DFT results

[DFT (PBEsol)] HfZrGe2O8 [C2/m] (remark: without LO-TO splitting): ω_max(Γ) = 733 cm⁻¹
[DFT (PBEsol)] Ag3Sn [#139] (remark: without LO-TO splitting): ω_max(Γ) = 150 cm⁻¹
[DFT (r2SCAN)] matlockite (PbFCl) (remark: without LO-TO splitting): ω_max(Γ) = 293 cm⁻¹
[DFT (PBEsol)] hexagonal HfB2, +1.5% uniaxial strain along [0001] (remark: without LO-TO splitting): ω_max(Γ) = 838 cm⁻¹